Within revPBE, rhombohedral Ni3Se2 (-1% biaxial strain in the (0001) plane) is found to have a density of states within about 0.2 eV of the Fermi level of 0.402 states/eV per atom.
Li2ScTa in Pmm2, orthorhombic was studied in DFT (PBEsol) (remark: doubtful: the average over energy may be far from the value at the Fermi level itself, and can even change the other way), where its density of states within about 0.2 eV of the Fermi level equals 0.807 states/eV per atom.
Within DFT (PBE), TiWO4 in Cmmm, orthorhombic (+2.4% biaxial strain in the (001) plane) is found to have a density of states within about 0.2 eV of the Fermi level of 0.635 states/eV per atom and a mean in-plane stress, positive in tension of 9.214 GPa.
Within DFT (PBEsol), AlCu in R-3m, rhombohedral is found to have a density of states within about 0.2 eV of the Fermi level of 0.343 states/eV per atom.
ReSeTe in P-6m2, hexagonal was studied in r2SCAN meta-GGA, where its density of states within about 0.2 eV of the Fermi level equals 0.914 states/eV per atom.
Within rSCAN, ordered Ta0.5Nb0.5N in C2/m, monoclinic (at 6 GPa) is found to have a density of states within about 0.2 eV of the Fermi level of 0.299 states/eV per atom.
Sr2Zn4TlIn in R-3m, rhombohedral (on the lattice of Sr2Hg4TlIn) was studied in PBE+D3, where its density of states within about 0.2 eV of the Fermi level equals 0.517 states/eV per atom.
Ni2Al5 in I4/mmm, tetragonal (+1.2% uniaxial strain along [110]) was studied in DFT-LDA, where its density of states within about 0.2 eV of the Fermi level equals 0.312 states/eV per atom and its uniaxial stress, positive in tension equals 1.737 GPa.
Ba3Sr in P63/mmc was studied in r2SCAN meta-GGA, where its density of states within about 0.2 eV of the Fermi level equals 1.540 states/eV per atom.
A free-standing 2D crystal of TaSe2 (-2% uniaxial strain in its plane, at right angles to a shortest lattice vector) was studied in DFT (PBEsol), where its density of states within about 0.2 eV of the Fermi level equals 0.788 states/eV per atom, its energy relative to the unstrained cell equals 3.658 meV/atom and its uniaxial stress, positive in tension equals -1.765 N/m.
CoTiAl in I4mm, tetragonal was studied in DFT (PBE), where its density of states within about 0.2 eV of the Fermi level equals 0.940 states/eV per atom and its mean Fermi velocity equals 2.312 10⁵ m/s.
Within rVV10, CuGaSSe in P3m1, trigonal is found to have a density of states within about 0.2 eV of the Fermi level of 0.288 states/eV per atom and a mean Fermi velocity of 2.460 10⁵ m/s.
Mn6AlGaC2 in P4/mmm, tetragonal was studied in WC, where its density of states within about 0.2 eV of the Fermi level equals 0.802 states/eV per atom, its spin polarisation near the Fermi level equals -39.15 % and its largest spin moment on one atom equals 1.866 μB.
PtPdGeSi in P21, monoclinic was studied in DFT (PBE), where its density of states within about 0.2 eV of the Fermi level equals 0.267 states/eV per atom.
A free-standing 2D crystal of TiSnS3Se (+2% biaxial strain in its plane) was studied in DFT (PBE), where its density of states within about 0.2 eV of the Fermi level equals 0.189 states/eV per atom, its energy relative to the unstrained cell equals 5.337 meV/atom and its mean in-plane stress, positive in tension equals 1.007 N/m.
Within DFT (PBEsol), ZrBrCl in P4/nmm (on the lattice of TiBrCl) is found to have a density of states within about 0.2 eV of the Fermi level of 1.518 states/eV per atom.